Within r2SCAN+rVV10, CsMo3Cl7 (P-31c) is found to have a shear modulus of 7 GPa and a Young's modulus of 19 GPa.
Within r2SCAN meta-GGA, HfNi2 (I4/mmm) is found to have a shear modulus of 35 GPa and a Young's modulus of 97 GPa.
Within r2SCAN meta-GGA, ZrGa2-type TiAl2 is found to have a shear modulus of 90 GPa and a Young's modulus of 215 GPa.
Y7HfSi8O28 (P1) was studied in r2SCAN meta-GGA, where its shear modulus equals 65 GPa and its Young's modulus equals 170 GPa.